[DFT-PBE] cubic FeSbTi [F-43m], Nb_Ti defect, sublattice concentration 1/8: ΔE_sub = 0.18 eV
[MACE-MPA-0 (machine-learned potential)] tetragonal magnesium scandium sulfide (MgSc2S4) [I4_1/amd], Y_Sc defect, sublattice concentration 1/8: ΔE_sub = -0.34 eV
[DFT (r2SCAN)] tetragonal CrN4Ti3 [P4/mmm], S_N defect (next to 1 Cr and 5 Ti), sublattice concentration 1/16: ΔE_sub = 3.06 eV
[DFT (r2SCAN)] rhombohedral CdGeO6SiZn [R3], Ga_Cd defect, sublattice concentration 1/4: ΔE_sub = 0.97 eV
[optB86b-vdW] CSnTi2 MAX phase, Sb_Sn defect, +1.6% biaxial strain in the (0001) plane (indexed on the ordered cell), 1 in 8 (remark: doubtful: it includes the strain energy of another functional's geometry): ΔE_sub = 0.14 eV
[DFT-PBE] trigonal S5SeZn6 [P3m1], Ga_Zn defect (site 4 of 6), sublattice concentration 1/18: ΔE_sub = 1.51 eV
[RPBE+D3] trigonal calcium nitride hydride (Ca2NH) [P-3m1], Si_N defect, sublattice concentration 1/9 (remark: doubtful: it includes the strain energy of another functional's geometry): ΔE_sub = 4.26 eV
[rSCAN] trigonal AlAs6GaIn4 [P3m1], Si_In defect (site 3 of 4), sublattice concentration 1/12 (remark: doubtful: it includes the strain energy of another functional's geometry): ΔE_sub = 1.25 eV